Simulation summary

Q: What does r2SCAN+rVV10 give for a freestanding Hf₀.₅Zr₀.₅O₂ membrane with (111) faces and 5 cation layers, derived from the polar oIII polymorph (Pca2_1) (polar axis c, Hf and Zr in alternate planes, with 1 HCl taken up on each face per 45 Å² cell) (remark: not checked against measurements)?
A: The ratio of mid-film to bulk polar displacement along the bulk polar direction is 74 %, the magnitude of the in-plane cation–anion polar displacement at the film center is 0.213 Å and the mid-film polar displacement δ_z (cations relative to anions, z toward the positive face) is 0.063 Å.

Q: What does r2SCAN+rVV10 give for a freestanding ZrO₂ membrane with (001) faces and 4 cation layers, derived from the polar oIII polymorph (Pca2_1) (polar axis c, with 1 × (F⁻ added on the positive face and O replaced by F on the negative face) per 27 Å² cell) (remark: not checked against measurements)?
A: The ratio of mid-film to bulk polar displacement along the bulk polar direction is 113 %, the magnitude of the in-plane cation–anion polar displacement at the film center is 0.036 Å and the mid-film polar displacement δ_z (cations relative to anions, z toward the positive face) is 0.327 Å.

Task: estimate the r2SCAN+rVV10 result for a suspended 8-cation-layer-thick membrane cut parallel to the (010) plane of polar orthorhombic HfO₂ (Pmn2_1) (indexed on a 3.4 × 5.1 × 3.8 Å cell, bare) (remark: not checked against measurements; it may have no barrier to the lower form; only metastable).
Answer: ratio of mid-film to bulk polar displacement along the bulk polar direction 59 %, magnitude of the in-plane cation–anion polar displacement at the film center 0.186 Å and out-of-plane polar displacement of cations relative to anions at the film centre (magnitude) 0.002 Å